Calculated properties

[DFT-r2SCAN] NaNb₄P₆O₂₄ (#148): nearest neighbours (P–O) = 1.53 Å, nearest neighbours (Nb–O) = 1.99 Å, nearest neighbours (Na–O) = 2.48 Å
[DFT-r2SCAN] Zr5Ni (P4/mmm): nearest neighbours (Zr–Ni) = 2.78 Å, nearest neighbours (Zr–Zr) = 3.16 Å
[DFT-r2SCAN] Cu₂NiSc₈ (#12): nearest neighbours (Sc–Cu) = 2.57 Å, nearest neighbours (Sc–Ni) = 2.69 Å
[DFT-r2SCAN] AlZn₂Cu₈ (#71): nearest neighbours (Cu–Cu) = 2.48 Å, nearest neighbours (Cu–Zn) = 2.49 Å, nearest neighbours (Cu–Al) = 2.52 Å
[r2SCAN+rVV10] Bi₃Au₂ (#194): nearest neighbours (Au–Au) = 2.81 Å, nearest neighbours (Au–Bi) = 2.93 Å
[DFT-r2SCAN] Ag₈Pd₄Ba (#139): nearest neighbours (Pd–Ag) = 2.73 Å, nearest neighbours (Ag–Ag) = 2.80 Å, nearest neighbours (Ba–Ag) = 3.31 Å
[r2SCAN+rVV10] Y₆Te₃SeS₂ (#12): nearest neighbours (Y–S) = 2.73 Å, nearest neighbours (Y–Se) = 2.84 Å, nearest neighbours (Y–Te) = 3.06 Å
[r2SCAN+rVV10] K4Pu3SbTe8 (R-3m): nearest neighbours (Sb–Te) = 3.10 Å, nearest neighbours (Pu–Te) = 3.15 Å, nearest neighbours (K–Te) = 3.49 Å
[DFT-r2SCAN] CuMnZr₂ (#123): nearest neighbours (Zr–Cu) = 2.83 Å, nearest neighbours (Zr–Mn) = 2.91 Å
[r2SCAN+rVV10] K₂RbP (#225): nearest neighbours (K–P) = 3.43 Å, nearest neighbours (Rb–K) = 3.43 Å
[DFT-r2SCAN] AgBa₂O₃ (#71): nearest neighbours (Ag–O) = 2.13 Å, nearest neighbours (Ba–O) = 2.64 Å
[r2SCAN+rVV10] Pd₂SI₂ (#141): nearest neighbours (Pd–S) = 2.30 Å, nearest neighbours (Pd–I) = 2.63 Å